Simulation summary

fluorinated (001)-oriented m-HfO$_{2}$ slab with 7.6 bridge-bonded F atoms per nm², N atom (bonded to 2 C and Hf, and to Hf of the surface; one of 2 alike) of intact adsorbed HfCp(NMe2)3, coverage 0.95 × 10¹⁴ cm⁻² | HSE06 ΔSCF on r²SCAN+rVV10 geometries (remark: its lab check passed, but had no case like this; one of several forms of this termination; the surface is metastable, as it has a lower form) | core-level N 1s binding energy (from the vacuum level of the adsorbate-free surface, calibrated to one measured line): 403.55 eV
bare (100)-oriented germanium surface with asymmetric dimers in a primitive (2×2) pattern, N atom (bonded to H, N and C) of intact adsorbed benzotriazole, coverage 0.78 × 10¹⁴ cm⁻² | HSE06 ΔSCF on r²SCAN+rVV10 geometries (remark: its lab check passed, but had no case like this; less sure, as electrons probably drifted into a level that the hole pulls down) | core-level N 1s binding energy (from the vacuum level of the adsorbate-free surface, calibrated to one measured line): 406.47 eV
bare β-Si3N4(10-10), surface N atom (bonded to 3 Si; 2.0 Å below the adsorbate-free surface's top heavy atom; N-Si 1.74 to 1.76 Å) beside intact adsorbed aniline, coverage 0.76 per nm² | PBEsol ΔSCF on r²SCAN+rVV10 geometries (remark: its lab check passed, but had no case like this; at best metastable, as a reacted form is lower; a bond of the surface opens) | core-level N 1s binding energy (from the vacuum level of the adsorbate-free surface, calibrated to one measured line): 403.14 eV | core-level N 1s binding-energy shift (relative to the substrate's own line): -0.52 eV